Computed values

| Formula | Space group | System | Functional | Remark | Core-level Te 3d binding-energy shift (relative to the perfect crystal) [eV] | Initial-state part of the Te 3d shift (relative to the perfect crystal) [eV] | Final-state (screening) part of the Te 3d shift (relative to the perfect crystal) [eV] |
|---|---|---|---|---|---|---|---|
| zinc-blende CdTe | F-43m | vacancy of Cd next to interstitial H, charge +1, atom: Te with 1 H at 1.67 Å and 3 Cd at 2.90 to 2.92 Å, 1.7 Å from the defect | r²SCAN ΔSCF | such values missed their lab check, which had only other elements | 1.13 | 0.81 | 0.32 |